DFT results

Within MACE-MPA-0 (machine-learned potential), the (100) face of V₇Sn intermetallic (No. 139) (10.6 Å film) is found to have a surface energy of 2.06 J m⁻².
Within hybrid DFT (HSE06), an ordered Hg₀.₇₅Zn₀.₂₅Se₀.₅Te₀.₅(112̄0) slab (No. 160) (8.8 Å film) (remark: doubtful: it includes the strain energy of another functional's geometry) is found to have a surface energy of 0.08 J m⁻².
an ordered Ni₂Ge₀.₅Si₀.₅(100) slab (No. 31) (5.6 Å film) was studied in DFT (r2SCAN) (remark: doubtful: it includes the strain energy of another functional's geometry), where its surface energy equals 1.94 J m⁻².
Within hybrid DFT (HSE06), an alpha-magnesium sesquicarbide(001) slab (9.3 Å film) is found to have a surface energy of 1.08 J m⁻².
The (100) face of Pt₂CuAl intermetallic (No. 139) (6.0 Å film) was studied in hybrid DFT (HSE06) (remark: doubtful: it includes the strain energy of another functional's geometry), where its surface energy equals 1.93 J m⁻².
Within DFT (r2SCAN), an YHOSe(100) slab (No. 11) (10.3 Å film) is found to have a surface energy of 0.54 J m⁻².
The (010) surface of Sc2Au6In (C2/m) (15.0 Å film) was studied in MACE-MPA-0 (machine-learned potential), where its surface energy equals 0.87 J m⁻².
The (100) surface of MoFeRhNi (I-4m2) (9.1 Å film) was studied in DFT (PBEsol), where its surface energy equals 2.99 J m⁻².
The (100) face of Zr₄PtGa intermetallic (No. 97) (10.0 Å film) was studied in rev-vdW-DF2 (remark: doubtful: it includes the strain energy of another functional's geometry), where its surface energy equals 2.09 J m⁻².
Within DFT (PBEsol), a BaAg₂GeS₄(100) slab (No. 23) (10.0 Å film) (remark: doubtful: a label or description may not fit the structure that was computed) is found to have a surface energy of 0.35 J m⁻².
an AlB₂As₃(100) slab (No. 119) (5.3 Å film) was studied in hybrid DFT (HSE06) (remark: doubtful: it includes the strain energy of another functional's geometry), where its surface energy equals 1.15 J m⁻².
Within DFT (r2SCAN), the (101̄0) face of Sc₂CoAl₃ intermetallic (No. 194) (4.5 Å film) is found to have a surface energy of 1.54 J m⁻².
The (001) face of Mg₅Pd₆Sn intermetallic (No. 10) (19.9 Å film) was studied in SevenNet-0 (machine-learned potential) (remark: doubtful), where its surface energy equals 1.11 J m⁻².
Within DFT (r2SCAN), the (010) face of technetium phosphide TcP₃ (No. 62) (7.7 Å film) is found to have a surface energy of 1.60 J m⁻².
Within r²SCAN+rVV10, the (100) face of hafnium manganese phosphide HfMn₂P₂ (No. 139) (7.6 Å film) (remark: doubtful: it includes the strain energy of another functional's geometry) is found to have a surface energy of 2.31 J m⁻².
Within r²SCAN+SOC, the (110) surface of Y2ZnIn (Fm-3m) (5.1 Å film) is found to have a surface energy of 1.09 J m⁻².
Within DFT (PBEsol), the (0001) surface of Sr3As2 (P-3m1) (13.5 Å film) is found to have a surface energy of 0.43 J m⁻².
The (010) face of potassium thallium copper chloride KTlCu₂Cl₄ (No. 23) (14.7 Å film) was studied in DFT (PBEsol), where its surface energy equals 0.15 J m⁻².
Within DFT (r2SCAN), an ordered Zr₀.₈Ti₀.₂In(110) slab (No. 123) (8.7 Å film) is found to have a surface energy of 1.33 J m⁻².
The (100) face of lanthanum gallium selenide La₅GaSe₄ (No. 87) (19.2 Å film) was studied in HISS (remark: doubtful: it includes the strain energy of another functional's geometry), where its surface energy equals 0.88 J m⁻².
Within rSCAN, a Mg₂Pb₃S₃Se₂(112̄0) slab (No. 166) (8.0 Å film) (remark: doubtful: it includes the strain energy of another functional's geometry) is found to have a surface energy of 0.33 J m⁻².
Within hybrid DFT (HSE06), a Ni₃Te₂Se₄(010) slab (No. 12) (3.7 Å film) (remark: doubtful: it includes the strain energy of another functional's geometry) is found to have a surface energy of 0.40 J m⁻².
Within DFT (r2SCAN), the (100) face of Sc₂MoGa₅ intermetallic (No. 107) (9.2 Å film) is found to have a surface energy of 1.36 J m⁻².
an ordered Sn₀.₅Si₂Ge₁.₅C(100) slab (No. 44) (5.2 Å film) was studied in GAM (remark: doubtful: it includes the strain energy of another functional's geometry), where its surface energy equals 0.64 J m⁻².